With BEEF-vdW, we obtain for Zn3Ta2O8 (C2/c) (remark: doubtful: it includes the strain energy of another functional's geometry) a formation energy of -2.24 eV per atom. With DFT-LDA, we obtain for the (0001) facet of rhombohedral CoPt₂Al₄ (R3̄m, no. 166) (film thickness 6.8 Å) (remark: doubtful: the average over energy may be far from the value at the Fermi level itself, and can even change the other way) a density of states within about 0.2 eV of the Fermi level of 0.204 states/eV per atom. Calculations on tungsten incorporated on the molybdenum sublattice (site 1 of 3) in triclinic Mo₃VS₃Te₅ (P1, no. 1) (1/6 substitution) with r2SCAN+SOC yield a density of states within about 0.4 eV of the Fermi level of 0.310 states/eV per atom. Calculations on ZnCd2Hg2Se2Te3 (Cm) with r2SCAN meta-GGA yield an electron effective mass of 0.04 electron masses. With r2SCAN meta-GGA, we obtain for monoclinic Cr₃WB₄ (Pc, no. 7) a density of states within about 0.4 eV of the Fermi level of 0.535 states/eV per atom and an energy of mixing from CrB and WB in the I41/amd structure of 15.67 meV/atom. With DFT (PBEsol), we obtain for a two-dimensional structure of P₂WO₈ an ionization energy of 9.62 eV. With DFT (PBEsol), we obtain for rhombohedral Ti₂Ru₃Sb₂ (R3m, no. 160) a formation energy of -0.57 eV per atom. Calculations on a neutral bromine-on-chlorine antisite in tetragonal Li₂ClBr (P4̄m2, no. 115) (32-atom host supercell, chemical potentials taken from the elemental phases) with DFT (PBEsol) yield a formation energy of 0.40 eV. With HSE06 hybrid DFT, we obtain for indium incorporated on the silver sublattice in monoclinic SrLa₂Ag₂Al₇ (C2/m, no. 12) (1/6 substitution) a density of states within about 0.4 eV of the Fermi level of 0.309 states/eV per atom. With OFR2, we obtain for a neutral native phosphorus interstitial in cubic BaPdP (P2₁3, no. 198) (24 atoms/cell) a density of states within about 0.4 eV of the Fermi level of 0.430 states/eV per atom. Calculations on a (110) film of Sr2MgAu (about 8 Å thick (on the ordered crystal's own axes), with Cu for the outermost Au) with DFT (PBEsol) (remark: doubtful) yield a density of states within about 0.2 eV of the Fermi level of 0.880 states/eV per atom. Calculations on hexagonal Ba₅Zn₆ (P6̄m2, no. 187) with HSEsol+SOC yield a density of states within about 0.4 eV of the Fermi level of 0.705 states/eV per atom.